Computed values

Within r²SCAN+rVV10, the (001) HfTe surface (space group P4/nmm, no. 129) (top layer Te, then Hf) is found to have a surface energy of 0.27 J/m2. Within r²SCAN+U, the (01-12) surface of 9R-BaMnO3 (space group R-3m) (ending in half a plane of O over Ba) is found to have a surface energy of 1.08 J/m2. The (0001) surface of CaSn(BO3)2 (space group R-3) (ending in half a plane of Ca over BO3) was studied in r2SCAN, where its surface energy equals 1.16 J/m2. The (001) surface of Pr(HF)(BF4)2F (space group P21/m) (ending in 2 F (out of HF3) over B, F, F, HF (out of HF3) and F) was studied in r2SCAN, where its surface energy equals 0.50 J/m2. Within r²SCAN+rVV10, the (20-1) RuAg2O2F4 surface (space group C2/m, no. 12) (top layer 2 F, then Ag) is found to have a surface energy of 0.34 J/m2. Within r²SCAN+rVV10, the (110) surface of Al2TeSe2 (space group I41md) (ending in half a plane of Se over Al) is found to have a surface energy of 0.55 J/m2. the (110) Ga3Au4 surface (space group I4/mmm, no. 139) (top layer Ga3Au4, then Ga3Au4) was studied in r2SCAN, where its surface energy equals 0.51 J/m2. The (110) surface of Zn4B6O13 (space group I-43m) (ending in half a plane of B over 2 O) was studied in r2SCAN, where its surface energy equals 1.41 J/m2. the (101) ZnNi2Tb2 surface (space group Immm, no. 71) (top layer a half-occupied layer of Zn, then Tb) was studied in r2SCAN, where its surface energy equals 1.44 J/m2. The (21-30) surface of Li8SiO6 (space group P63cm) (ending in LiO (out of Li2O) over LiO (out of Li2O), Li (out of Li2O), Li3O3, Li (out of Li2O) and Li) was studied in r2SCAN, where its surface energy equals 1.04 J/m2. the (111) C15 Ni2Ca surface (top layer a half-occupied layer of Ni, then Ca) was studied in r2SCAN, where its surface energy equals 1.18 J/m2. the (101) PtY2BaO5 surface (space group P4/mbm, no. 127) (top layer Y, then O) was studied in r2SCAN, where its surface energy equals 1.34 J/m2. Within r2SCAN, the (10-11) AuPd3Mg4 surface (space group R-3m, no. 166) (top layer a half-occupied layer of Au, then Mg) is found to have a surface energy of 1.34 J/m2. the (010) barium metaphosphate surface (space group P212121, no. 19) (top layer O, then P and 2 O) was studied in r2SCAN, where its surface energy equals 0.40 J/m2. Within r2SCAN, the (001) In2NiCa surface (space group Cmcm, no. 63) (top layer In, then CaNi) is found to have a surface energy of 1.17 J/m2. Within r2SCAN, the (110) surface of BiCu2O4 (space group I41/a) (ending in half a plane of Bi over O) is found to have a surface energy of 0.89 J/m2.